At the r²SCAN+U level, NiV2O6 [C2/m] (remark: the magnetic order is undecided) shows a maximum local magnetic moment of 1.69 μB, a μ_0M_s of 0.00 T and a lowest energy among non-FM spin configurations, referenced to FM of 0.0 meV per magnetic atom.